First-principles data

According to r2SCAN meta-GGA, YIn(AsO4)2 (space group I-4m2) has a highest phonon frequency of 945 cm-1, a highest longitudinal phonon frequency at gamma of 940 cm-1, a mean phonon frequency of 391 cm-1, a Debye temperature of the mean phonon frequency of 749 K, a widest phonon gap of 239 cm-1 and a zero point energy of 72.7 meV/atom. At the r²SCAN+U level, hexagonal Cs2NaFeF6 (space group R-3m) shows a highest phonon frequency of 519 cm-1, a highest longitudinal phonon frequency at gamma of 517 cm-1, a mean phonon frequency of 213 cm-1, a Debye temperature of the mean phonon frequency of 409 K, a widest phonon gap of 44 cm-1 and a zero point energy of 39.7 meV/atom.